L21 GaCo₂Fe
functional: SOGGA
mean density of states in a window of roughly ±0.4 eV centred on EF: 0.485 states/eV per atom
spin polarization P close to the Fermi level: -10.25 %
largest local spin magnetic moment μ_spin: 2.729 μ_B

Ni₉Lu₂Mg [R3m]
functional: SevenNet-0 (machine-learned potential)
elastic constant C44: 47.37 GPa
largest normal-mode wavenumber at the simulation cell's Brillouin-zone center: 322.9 cm⁻¹
νH: 0.336
longitudinal sound velocity vl (polycrystalline): 4.799 km/s
isotropic aggregate VS: 2.386 km/s
θD from elastic constants: 335.1 K

Ti2HfNb2C5 [R3m], neutral Nb-on-Ti antisite (site 2 of 2), 40-atom cell
functional: r2SCAN meta-GGA
average outward displacement of the defect's nearest neighbors: 0.018 Å
displacement d_max of the most displaced host atom: 0.021 Å

Mn₈WNb₃ [P3m1], neutral Mn-site vacancy (site 3 of 4), 36-atom host supercell
functional: DFT (PBEsol)
mean density of states in a window of roughly ±0.4 eV centred on EF: 1.391 states/eV per atom